Pt on W's site in WN [Pm-3m] (rich limits set by the pure elements or spontaneous vacancies, ignoring other compounds) was studied in DFT-r2SCAN (remark: not checked against measurements), where its heat of solution of bulk platinum at the W-rich limit equals 3.24 eV and its heat of solution of bulk platinum at the N-rich limit equals 2.28 eV. The etch step HBr(g) → Br (on 1 Cu) + H (on 1 O), with the surface's Cu-Cu formed, and Cu-Cu parted (HBr splitting its H-Br bond, starting over Cu and O) on bare Cu2O(111) (1.24 nm² cell) was studied in HSE06-D3(BJ)//r2SCAN+rVV10 (remark: not checked against measurements; the surface is metastable, as it has a lower form), where its ΔE (separated reactants → product) equals -2.31 eV. Within DFT-PBEsol, the band of the C-C stretch of CH3 bonded to C (one mode per cell) at the reacting site after the step O-MoCl4* + AlEt3 → O-MoEtCl3* + AlEt2Cl (earlier: MoCl5 binds at O-H and loses Cl as HCl) on alpha-cristobalite SiO2 (101) surface carrying 4.9 × 10¹⁴ single silanols/cm² (1.6 nm² surface cell) (remark: such values missed their lab check in r2SCAN+rVV10; another conformer than in r2SCAN+rVV10; the product may have lower forms) is found to have a harm. freq. of 1000 cm^-1. Within DFT-r2SCAN, cubic rocksalt (B1) AlN with 4.17% neodymium substitution on the cation sublattice (zero stress, one Al46Nd2N48 special quasirandom structure (SQS)) (remark: not checked against measurements) is found to have a unit-cell edge length a of 4.111 angstrom. Within DFT-r2SCAN, an O atom (bonded to 2 Ga and 2 Zn; 3.39 Å from the defect) at interstitial H (charge +1; as a hydroxyl; nearest metals Ga at 2.4 Å, Zn at 2.4 Å, Ga at 2.7 Å, Ga at 2.7 Å and Zn at 2.9 Å) in non-crystalline Ga-Zn oxide of metal composition Ga:Zn = 1:1 (remark: not checked against measurements; a learned potential made the glass; includes a lasting rearrangement of the glass; without the cell's charged background, about 0.2 eV higher per unit of positive charge; with the core hole its sign may differ) is found to have an O 1s binding energy shift in the initial-state approximation, relative to the O mean in the pristine film of 0.08 eV and an initial-state O 1s core-level binding energy shift relative to the same atom in the defect-free structure of 0.04 eV. Within r2SCAN+rVV10//rev-vdW-DF2, the NiCl adsorbate on the NiSi(111) slab with mixed Ni–Si termination and a pre-existing H adlayer of 2.6 atoms/nm² (supercell area of 1.16 nm²) (remark: the same calculation in rev-vdW-DF2 missed its lab check on clean surfaces; the layer rearranges into a higher form than its reference, and a lower one may exist) is found to have a formation energy relative to Ni(s), HCl(g) and H2(g) of -1.72 eV and an adsorption energy difference from the bare surface (positive if weaker) of 0.34 eV. A Ga substitutional on Ge in tetragonal germania (charge 0, spin 1/2, about Cs symmetry, nucleus: O with 3 Ge at 1.87 to 1.93 Å, 2.6 Å from the atom with the most spin, mean of 2 alike) was studied in DFT-HSE06, where its smallest-magnitude principal value of the ¹⁷O hyperfine tensor equals 2.53 MHz, its ¹⁷O A-tensor eigenvalue of intermediate magnitude equals 2.90 MHz, its oxygen-17 hyperfine interaction tensor eigenvalue farthest from zero equals -12.4 MHz and its core contribution to the ¹⁷O Fermi contact term equals 3.84 MHz. a CuInP2S6-type monolayer of CuBiP2S6 in its polar form (the polar form is taken with its dipole pointing up, in an applied vertical field D/ε0, positive upward, atoms held fixed, steps are vacuum above minus below, without the applied field's own drop) was studied in DFT (LDA) (remark: not checked against measurements), where its potential jump in a 2 V/nm applied perpendicular field equals 1322.9 mV. Within RPBE on r2SCAN geometries, the recoil ejection of Ru from the surface of initially clean Ru(0001) with 5.3 O atoms added per nm² (outward normal kick, Ru site with 9 Ru-Ru and 2 Ru-O bonds to the surface, 1.21 Å down from the uppermost atom, 0.76 nm² surface cell at 0 K) (remark: the same calculation in r2SCAN missed its lab check on differences between elements' cohesive energies) is found to have an E_removal (neutral Ru to infinite separation, unrelaxed) of 7.84 eV. An O atom (bonded to 1 In and 3 Zn; 3.18 Å from the defect) at interstitial H (charge +1; as a hydroxyl; nearest metals Zn at 2.3 Å, Zn at 2.4 Å, Zn at 2.5 Å, Ga at 2.6 Å and In at 2.9 Å) in a-InGaZnO4 cooled at a rate of 3 × 10¹² K/s was studied in HSE06 on r2SCAN geometries (remark: such values missed their lab check; a learned potential made the glass; includes a lasting rearrangement of the glass), where its ¹⁷O C_Q equals -3.14 MHz. Within RPBE//rev-vdW-DF2, the atomic-I-covered Al-terminated D023-ZrAl3(110) surface (supercell area of 1.47 nm²) (remark: not checked against measurements; the surface itself rearranges) is found to have an average formation energy per adsorbate at a coverage of 6.1 nm⁻², relative to gas-phase I2 of -1.18 eV and an average formation energy per adsorbate at a coverage of 6.8 nm⁻², relative to gas-phase I2 of -1.06 eV. Within r2SCAN on r2SCAN+rVV10 geometries, one triplet O2 molecule in Zr2Al2O7 glass (at one cell's bottleneck, in a ring of 3 Al, 3 Zr and 6 O atoms, centred 0.66 Å from the nearest atom of the undisturbed glass, closest contact O to Zr 2.18 Å) (remark: not checked against measurements; a learned potential made the glass; bonds of the glass change; the search can miss sites where the gas takes an electron or reacts; for the intact gas, which may also react with the glass) is found to have a percolation barrier for permeation through the glass, measured from the free gas of 3.39 eV and a migration energy Em (deepest site to the peak of the lowest-barrier path across the glass) of 2.29 eV. the homogeneous gas reaction in which RuF5 and Al(C2H5)3 swap ligands to yield Ru(C2H5)F4 and Al(C2H5)2F was studied in ωB97M-V//ωB97X-D3(BJ) (remark: not checked against measurements), where its enthalpy of reaction at 298 K equals -334.3 kJ mol⁻¹, its Gibbs free energy of reaction at 100 °C and 1 bar equals -343.3 kJ mol⁻¹, its Gibbs free energy of reaction at 200 °C and 1 bar equals -345.8 kJ mol⁻¹, its Gibbs free energy of reaction at 300 °C and 1 bar equals -348.4 kJ mol⁻¹ and its Gibbs free energy of reaction at 400 °C and 1 bar equals -351.1 kJ mol⁻¹. An Ar interstitial in zeta-niobium(V) oxide was studied in DFT-r2SCAN, where its QTAIM charge of the Ar atom with the defect in the +4 charge state equals 0.01 e and its QTAIM charge of the Ar atom with the defect in the 0 charge state equals -0.01 e. a shorted capacitor of polar (Pca21) Hf0.5Zr0.5O2 (001) between Ti-ended TiN(111) electrodes (8 cation planes thick, ordered alloy, rock-salt TiN strained to fit the film, abrupt single-domain model, polarization counted from cubic fluorite, with 1/2 O removed and 1/2 F added for each outermost cation at its top interface, polarized away from the top interface, planes counted from the interface that the polarization points away from) was studied in r2SCAN+rVV10 (remark: not checked against measurements; the film became distorted at an interface), where its out-of-plane polar cation–anion displacement in cation layer 2 equals 0.25 angstrom, its out-of-plane polar cation–anion displacement in cation layer 3 equals 0.26 angstrom, its out-of-plane polar cation–anion displacement in cation layer 4 equals 0.26 angstrom, its out-of-plane polar cation–anion displacement in cation layer 5 equals 0.26 angstrom, its out-of-plane polar cation–anion displacement in cation layer 6 equals 0.26 angstrom and its out-of-plane polar cation–anion displacement in cation layer 7 equals 0.18 angstrom. Within DFT-r2SCAN, the recoil ejection of TiCl from the surface of chlorinated rutile TiO2(110), with 2.6 terminal Cl and 2.6 bridging Cl per nm² (kick along the outward normal to the group TiCl as a whole, which has 5 Ti-O bonds to the surface and whose Ti lies 2.21 Å below the highest atom, 1.15 nm² cell at 0 K) (remark: on a coarse k-mesh that may miss the band edges) is found to have a computed band gap Eg of the slab prior to recoil of 2.15 eV. the reaction of adsorbed Si2H6 with adsorbed I to form adsorbed SiH3SiH2 and HI on the Si-terminated (210) surface of TiSi (lattice constants b < c < a) was studied in harmonic transition-state theory on optB88-vdW//rev-vdW-DF2 (remark: the same calculation in rev-vdW-DF2 missed its lab check on barriers; an adsorbate has partly split; only an estimate, as no saddle converged), where its log10(kf/s⁻¹) at 200 °C, per site at unit coverages equals -1.1, its log10(kf/s⁻¹) at 300 °C, per site at unit coverages equals 1.5 and its log10(kf/s⁻¹) at 400 °C, per site at unit coverages equals 3.3. the reaction CH3CH(CH3)OH* → CH3CH(CH2)OH* + H* on Mo(110) precovered with 3.6 PF3 per nm² (1.12 nm² cell) was studied in harmonic transition-state theory on rev-vdW-DF2 (remark: this method missed its lab check on clean surfaces' barriers; any barrier to entering the layer is left out; may be too fast, as any rise to the separated fragments isn't counted), where its common logarithm of the reaction probability per surface collision from the gas phase at 300 °C, layer blocking not included equals 0.0. Mg_3 on clean MgO(100) (energetically preferred flat adsorption geometry) was studied in r2SCAN+rVV10, where its closest Mg···Mg contact within the cluster equals 3.00 angstrom, its nearest-neighbour distance to surface O equals 2.14 angstrom, its Σq_Bader over the cluster atoms equals 0.52 e, its Σm_Hirshfeld over the cluster atoms (spin only) equals 0.1 μB and its adhesion energy relative to the free cluster frozen in its supported geometry (positive = bound) equals 1.67 eV. Within rev-vdW-DF2, Si2H6 adsorbed on Ni-terminated δ-Ni2Si(100) (axes b < a < c) precovered with 13.4 Si per nm² (1.05 nm² cell) is found to have a longest silicon-hydrogen bond length in the adsorbate of 1.50 angstrom and a Si–Si bond length in the adsorbate of 2.35 angstrom. Within TASK, V_O defect in the interface region of SiO2 on Si(001) (3.1 Å from interface 2 in a-SiO2, coordinated by 2 Si) (remark: one site in one model; its rebonding leaves an atom further out short of a bond; the defect moves or rebonds away from this site; the same calculation in HSE06 missed its lab check) is found to have an effective Hubbard correlation energy U of the defect at charge -1 of -0.33 eV. One F atom captured by the V monovacancy in vanadium nitride (VN) [P-6m2] (F coordinated by 2 V and 4 N, vacancy formation energy included, F from HF releasing H2, removed V referenced to elemental V) was studied in DFT-r2SCAN (remark: not checked against measurements), where its solution energy without ZPE correction equals 7.01 eV and its dissolution energy including zero-point vibrational energy equals 7.00 eV. a single In adatom at a densely packed step edge of Ni(100) was studied in transition-state theory on r2SCAN+rVV10 with RPBE's prefactor (remark: this method missed its lab check on barriers), where its single-path rate of terrace migration by hopping at 25 °C equals 4.7e+06 s⁻¹, its single-path rate of terrace migration by hopping at 100 °C equals 6.3e+07 s⁻¹, its single-path rate of terrace migration by hopping at 250 °C equals 1.2e+09 s⁻¹ and its single-path rate of terrace migration by hopping at 400 °C equals 6.3e+09 s⁻¹. Within DFT-r2SCAN, an isolated 3.11 nm thick (110) slab of copper dialuminide (CuAl2) [I4/mcm] (29-layer slab, Al-terminated on both sides, outermost Al–Al interlayer spacing 1.35 Å before relaxation, ordered N adlayer on the top surface at 4.9 atoms/nm², transport along [001] at 300 K, projected onto atomic spheres) is found to have a ballistic conductance fraction on the N adatoms of 2.1 %, a ballistic conductance projected onto layer 1 from the top (Al), normalised to the total of 2.3 %, a ballistic conductance projected onto layer 2 from the top (Al), normalised to the total of 0.7 %, a ballistic conductance projected onto layer 3 from the top (Cu), normalised to the total of 6.3 %, a ballistic conductance projected onto layer 4 from the top (Al), normalised to the total of 1.5 % and a ballistic conductance projected onto layer 5 from the top (Al), normalised to the total of 2.8 %.